{"compound": "CuBF4", "space_group": "Cmcm, no. 63", "system": "lattice parameters set to NaBF4 values", "method": "LAK", "electron effective mass m* [m_0]": 0.65}
{"compound": "Si3Ge3N8", "space_group": "Pm, no. 6", "system": "-2.25% (001) biaxial strain", "method": "MACE-MPA-0 (machine-learned potential)", "atomic volume [A^3/atom]": 11.3}
{"compound": "Ga4Ta3Zr3", "space_group": "Amm2, no. 38", "system": "-1.6% (001) biaxial strain", "method": "PBE", "density of states within about 0.2 eV of the Fermi energy [states/eV per atom]": 0.703, "strain energy per atom [meV atom⁻¹]": 8.665, "average in-plane stress (tensile positive) [GPa]": -4.749}
{"compound": "PtSnS4", "space_group": "P-3m1, no. 164", "system": "+1% (0001) biaxial strain", "method": "HSE06", "calculated lowest direct bandgap [eV]": 1.947}